First-principles data

At the r2SCAN+rVV10 level, Sc$_4$ZrSb$_5$ [Immm, orthorhombic] shows a plasma frequency of 2.98 eV, a rms Fermi velocity of 5.83 ×10⁵ m/s, a resistivity times mean free path of 33.3 ×10⁻¹⁶ Ω m², a lowest plasma frequency of 2.36 eV, a highest plasma frequency of 3.36 eV and a resistivity times mean free path along best axis of 26.9 ×10⁻¹⁶ Ω m².
At the r2SCAN level, BaRuZn$_2$Ga [P4/mmm, tetragonal] shows a formation energy of -0.34 eV per atom.
According to r2SCAN + spin-orbit coupling, C$_{12}$H$_4$F$_6$ [C2/c, monoclinic] has a valence spin splitting of 0.00 meV, a valence spin splitting coefficient α of 0.00 eV Å, a conduction spin splitting of 0.00 meV and a conduction spin splitting coefficient α of 0.00 eV Å.
According to r2SCAN, ScCu$_2$Au [I4/mmm, tetragonal] has a permittivity at 633 nm (ε1) of -0.84 and a permittivity at 633 nm (ε2) of 12.
At the r2SCAN level, Ca6Zn2O [P21/c] shows a bulk modulus of 28 GPa.
At the HSE06 level, Mn$_3$AsO$_8$ [P6$_3$mc, hexagonal] shows a computed gap of one spin of 4.62 eV.
At the HSE06 level, InGaSiF6 [P3m1] shows a computed band gap of 5.24 eV.
At the r2SCAN+rVV10 level, Ce3OsI3 [No. 11] shows a hole mass (along b) of 6.3 m_e, a hole mass (along c) of 14 m_e and a hole mass (normal to the bc plane) of 32 m_e.
According to r2SCAN, YRu$_2$Ga$_3$ [Cmcm, orthorhombic] has a volume of 17.3 Å³ per atom.
At the r2SCAN level, LaGaSi [P3m1, trigonal] shows a mean Bader basin volume (La) of 23.5 Å³, a mean Bader basin volume (Ga) of 20.8 Å³ and a mean Bader basin volume (Si) of 23.7 Å³.
At the r2SCAN+rVV10 level, C$_{12}$H$_{12}$BiI$_3$N$_2$ [P-1, triclinic] shows an electron density of states mass of 1.7 m_e, an effective density of conduction states at 300 K of 5.4e+19 per cm³, a distance to the next conduction band of 0.07 eV, a hole mass of 2.8 m_e, a hole density of states mass of 3.5 m_e and an effective density of valence states at 300 K of 1.7e+20 per cm³.
At the r2SCAN level, GaTiV$_3$Se$_8$ [R3m, rhombohedral] shows a magnetic moment of 0.46 μB per atom.
At the r2SCAN level, La2RhPt9 [Cmmm] shows a permittivity at 633 nm (ε1) of -7.4 and a permittivity at 633 nm (ε2) of 26.
At the r2SCAN level, Mg$_5$Au$_6$Zn [Immm, orthorhombic] shows an electrons per atom (filled shells, Au 5d) of 9.8, a band centre from the Fermi level (filled shells, Au 5d) of -5.08 eV, an electrons per atom (filled shells, Zn 3d) of 10 and a band centre from the Fermi level (filled shells, Zn 3d) of -7.77 eV.
According to r2SCAN, LiSr$_2$TcN$_4$ [P2$_1$/m, monoclinic] has an elastic constant (C44) of 48.0 GPa, an elastic constant (C55) of 44.9 GPa, an elastic constant (C66) of 29.0 GPa, an elastic constant (C15) of 5.1 GPa, an elastic constant (C25) of 2.5 GPa and an elastic constant (C35) of -3.5 GPa.
According to r2SCAN+U, K$_2$NiCl$_2$F$_2$ [C2/m, monoclinic] has an effective density of valence states at 300 K of 2.9e+20 per cm³, a distance to the next valence band of its spin of 0.08 eV and a distance to the valence top of the other spin of 0.45 eV.
According to r2SCAN+rVV10, CaIn2Se4 [Cmcm] has a distance to the next valence band of 0.00 eV.
At the r2SCAN+U level, Cs$_2$V$_5$O$_{13}$ [I4mm, tetragonal] shows a field gradient Vzz (Cs) of 2.96 ×10²¹ V/m², a field gradient's asymmetry (Cs) of 0.64, a quadrupole coupling size (Cs) of 0.246 MHz and a highest NQR line (Cs) of 0.050 MHz.
At the r2SCAN level, LaYScMg [F-43m, cubic] shows a permittivity at 633 nm (ε1) of -4.2 and a permittivity at 633 nm (ε2) of 22.
According to r2SCAN, Ba$_3$Pt$_7$B$_2$ [R-3m, rhombohedral] has a states at the Fermi level per eV per atom of its element (Ba 5d) of 0.19, a states at the Fermi level per eV per atom of its element (Pt 5d) of 0.14 and a states at the Fermi level per eV per atom of its element (B 2p) of 0.21.
At the HSE06 level, Rb$_3$NaIrO$_4$ [C2/c, monoclinic] shows a computed band gap of 2.51 eV.
According to r2SCAN, Ba$_2$Pd$_4$AuSb$_3$ [P-4m2, tetragonal] has a reflectance (450 nm) of 32 %, a reflectance (550 nm) of 45 %, a reflectance (633 nm) of 49 % and a reflectance (650 nm) of 49 %.
According to r2SCAN+U+rVV10, YMnCl6 [C2] has a computed band gap of 0.39 eV.
According to r2SCAN, LaPdSn2 [P21/m] has a states at the Fermi level of 0.40 per eV per atom.
At the r2SCAN+rVV10 level, Sr$_2$ScInSe$_5$ [Cmc2$_1$, orthorhombic] shows a hole mass (along c) of 1.1 m_e, a hole mass (along b) of 1.3 m_e and a hole mass (along a) of 1.4 m_e.
At the r2SCAN+U level, SrMnCr2O8 [P-3m1] shows a formation energy of -2.15 eV per atom.
According to r2SCAN, pyrochlore lanthanum stannate has an electrons per atom (filled shells, Sn 5p) of 0.9, a band centre from the valence band top (filled shells, Sn 5p) of -3.23 eV, an electrons per atom (filled shells, O 2p) of 4.9 and a band centre from the valence band top (filled shells, O 2p) of -1.70 eV.
At the r2SCAN+rVV10 level, C$_6$H$_2$CdN$_2$O$_4$ [P2$_1$/c, monoclinic] shows an electrons per atom (filled shells, Cd 4d) of 10, a band centre from the valence band top (filled shells, Cd 4d) of -6.07 eV, an electrons per atom (filled shells, C 2p) of 2.4, a band centre from the valence band top (filled shells, C 2p) of -5.61 eV, an electrons per atom (filled shells, O 2p) of 4.8 and a band centre from the valence band top (filled shells, O 2p) of -2.99 eV.
At the r2SCAN level, CoPt$_3$ [Cmmm, orthorhombic] shows an electrons per atom (filled shells, Co 3d) of 7.6, a band centre from the Fermi level (filled shells, Co 3d) of -2.74 eV, an electrons per atom (filled shells, Pt 5d) of 9.0 and a band centre from the Fermi level (filled shells, Pt 5d) of -3.67 eV.
According to r2SCAN+rVV10, NiSnTe$_4$ [P2/m, monoclinic] has a nearest neighbours (Ni–Te) of 2.55 Å and a nearest neighbours (Sn–Te) of 2.94 Å.
According to r2SCAN, SrMgCuGe$_2$ [I-4m2, tetragonal] has a shear modulus of 45.5 GPa, a Young's modulus of 110 GPa, a Poisson ratio of 0.21, a density of 5.17 g/cm³, a hydrostatic bulk modulus of 63.0 GPa and a universal anisotropy index of 0.09.
According to r2SCAN+U+rVV10, PbMnI4 [No. 12] has a hole density of states mass of 1.1 m_e, an effective density of valence states at 300 K of 2.9e+19 per cm³ and a distance to the next valence band of its spin of 0.20 eV.